Simulation summary

Within DFT-PBE, AlGaIn2As2P2 [#25] (1 + 1 superlattice) is found to have a mean distance from P to its 4 nearest neighbours of 2.502 Å.
Within DFT-PBEsol, In4AsPSb2 [#16] (3 + 3 superlattice) is found to have a mean distance from P to its 4 nearest neighbours of 2.598 Å.